{"formula": "VMn3Te8", "sg": "R-3m", "xc": "DFT (r2SCAN)", "magnetization M [μB per atom]": 0.90}
{"formula": "Cr2Rh3Zn", "sg": "P4/mmm", "xc": "hybrid DFT (HSE06)", "magnetization M [μB per atom]": 1.00}